{"compound": "Ge1 Se1 Sn1 Te1", "system": "ultrathin sheet", "method": "PBE", "ΔHf [eV/atom]": -0.19}
{"compound": "monoclinic Hf1 S4 Zr1", "space_group": "P2/m", "method": "PBEsol", "remark": "doubtful: it includes the strain energy of another functional's geometry", "ΔHf [eV/atom]": -1.60}